Fe2Co2Sn (R-3m, rhombohedral) by HSE06 → calculated VBM–CBM gap 0.00 eV
RuCuF6 (P-31c, trigonal), on the lattice of RuAgF6 by HSE06 → calculated VBM–CBM gap 0.50 eV